DFT results

| Crystal | Theory | Electron barrier [eV] |
|---|---|---|
| Sb(0001)/YOF(0001) (rhombohedral oxyfluoride structure) | r²SCAN+rVV10 with HSE06 band edges | 3.34 |